Simulation summary

r²SCAN run on Cu2EuGe2 [I4/mmm, #139] finished: crystal density = 7.98 g/cm^3, energy above the lowest-energy combination of other phases = -57 meV per atom, E_coh per atom = 4.03 eV atom⁻¹, density of states at the Fermi level = 0.50 per eV per atom